First-principles data

Crystal; Space group; System; Method; Result
AlSe; P6_3/mmc, #194; (0001) surface plane; r²SCAN+rVV10; ionization energy 5.81 eV
La3SbSe2; Immm, #71; (0 1 0) surface plane; r2SCAN; adsorption energy of whole H2 in r2SCAN -0.14 eV